otherwise clean Si(001)-2×1, with its top layer of Ge, reaction CH2* → CH* + H* (decomposition of an adsorbed fragment; the group's H moves to a surface Ge atom that is two bonds from its site) bridging the two atoms of one dimer (Ge and Ge), 2.36 nm² cell / r2SCAN+rVV10 / length of the new H-Ge bond in the product 1.54 Å